With B3LYP-D4/C-PCM, we obtain for the intermediate in the aqueous cleavage of the Si-Si bond of Si(SiH3)(OH)2-SiH3 (a cluster model of silicon) by HF2⁻ with NH4⁺ (3 further explicit waters, etchant at 1 mol/L, its parts already together, associative path; at this point: adduct) a Si-Si bond distance (bond to the leaving group) of 2.352 Å, a Si-F bond length (entering group) of 1.927 Å and an angle of the new bond relative to the bond to the leaving group of 83 degrees. Calculations on the first transition state in the aqueous cleavage of the Si-Si bond of SiH2(SiH3)-SiH3 (a cluster model of silicon) by OH⁻ (3 further explicit waters, etchant at 1 mol/L, associative path; at this point: Si-O forms) with B3LYP-D4/C-PCM yield a Si-Si bond distance (bond to the leaving group) of 2.340 Å, an imaginary frequency (absolute value) of 97 cm⁻¹, a d(Si–O) of the forming bond of 2.232 Å and an attack angle relative to the bond to the leaving group of 83 degrees. With B3LYP-D4/C-PCM, we obtain for the first transition state in the aqueous oxidation of the Si-Si bond of SiH2(OH)-SiH(SiH3)2 (a cluster model of silicon) by HO2⁻ (3 further explicit waters, etchant at 1 mol/L, multistep oxidation; at this point: Si-O forms) a Si-Si bond distance (bond to the leaving group) of 2.345 Å, an imaginary frequency (absolute value) of 88 cm⁻¹, a d(Si–O) of the forming bond of 2.334 Å and an attack angle relative to the bond to the leaving group of 81 degrees. With B3LYP-D4/C-PCM, we obtain for the third transition state in the aqueous cleavage of the Si-Si bond of SiH(OH)-Si on an edge of a ten-atom cage cut from silicon and capped with H, as on a (100) face (a cluster model of silicon) by OH⁻ (3 further explicit waters, etchant at 1 mol/L, associative path; at this point: H transfer) a Si-Si bond distance (bond to the leaving group) of 4.170 Å and an imaginary frequency (absolute value) of 1566 cm⁻¹.